DFT results

At the PBE level, Ge2PbSi (P1) (ordered P1 structure with 58% unlike-atom pairs) shows a density of states within about 0.4 eV of the Fermi level of 0.150 states/eV per atom and an energy relative to the Cm order of 20.23 meV/atom.

At the PBE+D3(BJ) level, Ba2AuGaH8 (P4mm) shows a density of states within about 0.4 eV of the Fermi level of 0.101 states/eV per atom.

According to LDA, FeMnNiPt (Pmmm) (under uniaxial strain of +3% in the [001] direction) has a density of states within about 0.4 eV of the Fermi level of 0.975 states/eV per atom and a largest spin moment on one atom of 3.056 μB.

According to PBE, Ta8Nb2B5 (C2/m) has a density of states within about 0.4 eV of the Fermi level of 0.610 states/eV per atom.

At the PBEsol level, AlCMn3 (Pm-3m) (FM) shows a density of states within about 0.4 eV of the Fermi level of 0.860 states/eV per atom, a spin polarisation near the Fermi level of -27.29 % and a largest spin moment on one atom of 1.295 μB. In the lab, AlCMn3 (perovskite type, Pm-3m) shows an ordered moment of 1.25 μB (for Mn).

According to revPBE, RuS8Ta4 (P-3m1) has a density of states within about 0.4 eV of the Fermi level of 0.491 states/eV per atom.

According to PBEsol, GeSi7C7Sn (P3m1) (-0.5% uniaxial strain along [0001]) has a density of states within about 0.4 eV of the Fermi level of 0.134 states/eV per atom, an energy relative to the unstrained cell of 0.386 meV/atom and a uniaxial stress, positive in tension of -2.035 GPa.

According to LDA, Se10Sn3Zr2 (C2/m) (biaxially strained by +3% in the (100) plane) has a density of states within about 0.4 eV of the Fermi level of 0.296 states/eV per atom.